Computed values

Calculations on p-type transport in orthorhombic perovskite NdScO₃ with r²SCAN + SOC yield a 600 K Seebeck coefficient when doped to 1e+18 carriers per cubic centimeter of 800 uV/K, a 600 K Seebeck coefficient when doped to 1e+19 carriers per cubic centimeter of 602 uV/K, a 600 K Seebeck coefficient when doped to 1e+20 carriers per cubic centimeter of 405 uV/K and a 600 K Seebeck coefficient when doped to 1e+21 carriers per cubic centimeter of 214 uV/K.